[HSE] W-for-Ga substitution with extra H near the interface of a-SiO2 capping a-InGaZnO4 (model 2), distance from interface 1 into the amorphous InGaZnO4: 6.8 Å (remark: one site in one model; shallow levels aren't counted; includes a wider rearrangement of the stack): Fermi-level-independent charge state in the band gap of amorphous InGaZnO4 = 4 e